At the TASK level, substitutional W on the Hf site near the interface of amorphous HfO2 on monolayer WS2 (2.2 Å into the amorphous HfO2 from interface 1, at a site bonded to 7 O) (remark: one site in one model; shallow levels aren't counted; its depth differs with its charge) shows a stable charge across the gap of monolayer WS2 of 2 e.